## SiH2I2* on TaSi2(10-12) (Si-terminated) with 6.5 I per nm² pre-adsorbed, lateral cell area: 1.53 nm²
rev-vdW-DF2 results
remark: the surface itself rearranges; an adsorbed state may be short-lived; it may split as it lands; the search may have missed a lower arrangement of the layer
iodine–silicon bond length in the adsorbate: 2.46 Å
silicon–hydrogen bond length in the adsorbate: 1.49 Å